When RuSi [Pm-3m] is calculated with PBEsol on r2SCAN geometries, the formation energy is -0.71 eV per atom. Measurements on RuSi (phase not stated) find a formation enthalpy of -84.5 kJ/mol (298 K).